DFT results

| crystal | case | method | remark | result |
|---|---|---|---|---|
| the gas-phase dissociation Si2H5⁻ → SiH2 + SiH3⁻ | - | ωB97M-V//ωB97X-D3(BJ) | not checked against measurements | dissociation energy (T = 0 K) 2.74 eV |
| gas-phase dissociative electron attachment e⁻ + TaCl4(OEt) → TaCl4⁻ + OEt | - | ωB97M-V//ωB97X-D3(BJ) | not checked against measurements; a ground state's spin is unsure; a structure keeps a stray imaginary mode | 0 K thermochemical threshold energy 2.05 eV |
| amorphous In-Ga-Zn oxide (In:Ga:Zn = 2:1:2) | O atom (neighbours Ga at 1.90 Å (which has 3 O), In at 2.21 Å (5 O), In at 2.35 Å (6 O), In at 2.41 Å (6 O); 2.64 Å from the defect) at interstitial H (charge -1; as H on metal; nearest metals Ga at 1.6 Å, Ga at 2.1 Å, Zn at 2.9 Å, Ga at 3.2 Å and Ga at 3.2 Å) | HSE06 ΔSCF on r2SCAN geometries | not checked against measurements; a learned potential made the glass; usually not the lowest form at this charge; without the cell's charged background, about 0.2 eV higher per unit of positive charge | O 1s chemical shift in binding energy, referenced to the average of all O sites in the defect-free film -0.13 eV |
| aqueous half-reaction [SnCl2(OH)2(H2O)2] + 2 H⁺ + 2 e⁻ ⇌ [SnCl2(H2O)2] + 2 H2O | - | r2SCAN-D4/SMD//B3LYP-D4 with no outer waters | the same calculation in ωB97M-V/SMD missed its lab check; the method's mean absolute error on like measurements is 0.26 V | standard electrode potential relative to the standard hydrogen electrode (SHE) 0.35 V |